Simulation summary

Rb3IrF6 (C2/m) / r2SCAN / effective mass of holes in the b direction 44 m_0
Cs$_{2}$Sb$_{4}$O$_{11}$ (C2/m) / r2SCAN / hole effective mass at 4° from the normal to the ab plane 12 m_0 / effective mass of holes in the b direction 16 m_0 / m* of holes at 4° from the a-axis 45 m_0
MnScN2 (C2/m) / r2SCAN / m* of holes at 3° from the a-axis 2.0 m_0 / effective mass of holes in the b direction 2.5 m_0 / hole effective mass at 3° from the normal to the ab plane 28 m_0
Ba(AsF3)(AsF6)2 (P212121) / r2SCAN / effective mass of holes in the b direction 4.3 m_0